1. Si: silicon with 4 C added, structure aa2eb8: DFT-r2SCAN E − E_start 1.12 eV
2. AlN: AlN with 1 Ge, 1 O and 1 H added, and 1 Al and 2 N removed, structure 2189f2: PBEsol E − E_start -0.58 eV
3. HfO2: monoclinic HfO2 with 1 Ti and 2 H added, and 1 Hf removed, structure a64f3f: PBEsol E − E_start -0.50 eV
4. SiO2: α-quartz with 1 F, 1 N and 3 H added, in charge state −1, structure b95be7: DFT-r2SCAN E − E_start -0.92 eV
5. SiC: 4H-SiC with 1 C, 1 N and 1 O added, and 2 Si removed, structure e7d3f3: PBEsol E − E_start -14.15 eV
6. BN: monolayer hexagonal BN with 1 C, 1 O and 1 H added, and 1 B and 2 N removed, structure 621367: PBEsol E − E_start -1.86 eV
7. MoS2: monolayer MoS2 with 1 Mo, 1 O and 2 H added, structure 1a5fab: DFT-r2SCAN E − E_start -0.66 eV
8. GaN: GaN with 2 N added, in charge state +1, structure cc2645: PBEsol E − E_start 0.35 eV
9. C: diamond with 1 S, 2 Si and 1 H added, and 3 C removed, in charge state −1, structure b117cd: PBEsol E − E_start -7.01 eV